According to PBEsol ΔSCF on HSE06 geometries, a Si atom (bonded to 2 O at 1.64 to 1.65 Å and 2 Si at 2.32 to 2.34 Å; 0.7 Å from the defect's centre; 0.9 Å into the Si from the interface) at a regular Si-Si bond with added H (charge 0; spin moment 1 μB; 0.5 Å into the Si from the interface) in a stack of SiO2 film on the Si(001) substrate in model 3 (remark: atoms' shifts narrowly missed their lab check; one small model of the interface; the mean of any spin-split line; the passivant doesn't stay bonded at the defect; the named bond stays whole, and another breaks; the frozen core made Si's shifts 12% too large in test molecules) has a XPS binding-energy shift of Si 2p from the same atom's defect-free value of 0.07 eV.